Simulation summary

HSE06 hybrid DFT predicts that Ta3Nb3As3Sb2P in C2 has an excess enthalpy over a mechanical mixture of Imm2 TaNbAsP and Imm2 TaNbAsSb of 40.26 meV atom⁻¹.
DFT (PBEsol) gives BeCu2SiTe4 in I-4 a C13 of 48.26 GPa, a C33 of 88.43 GPa, a C44 of 41.46 GPa, a VRH Poisson's ratio of 0.282, a longitudinal sound velocity v_l (polycrystalline) of 4.264 km s⁻¹ and a shear sound speed (polycrystalline) of 2.348 km s⁻¹.
sX-LDA predicts that high-pressure δ-vanadia has a calculated E_g of 2.57 eV. Experimentally, V2O5 (Pmmn) has a band gap of 2.23 eV.
DFT-LDA gives ordered MoS0.5Te1.5 in P-3m1 a volume per atom of 22.2 Å3/atom.
PET-OMAD-S (machine-learned potential) gives CsZnInBr6 in P312 a C44 of 5.46 GPa, a maximum zone-centre vibrational frequency of the computational cell of 193.0 cm^-1, a VRH Poisson's ratio of 0.328, a longitudinal sound velocity v_l (polycrystalline) of 2.384 km s⁻¹, a shear sound speed (polycrystalline) of 1.207 km s⁻¹ and an elastic Debye temperature θ_D of 121.7 K.
DFT (PBEsol) gives Ta2NbW3 intermetallic in Cmmm a bulk elastic modulus of 258 GPa.
HISS gives YTiB4 in Immm a calculated E_g of 0.00 eV.
DFT-LDA gives ordered Mg0.75Cd0.25S0.25Se0.25Te0.5 in Cm (at a pressure of 3 GPa) a volume per atom of 27.0 Å3/atom.